Ni2In5 (I4/mmm) (at 8 GPa) was studied in PBE, where its V/N equals 18.5 Å³/atom.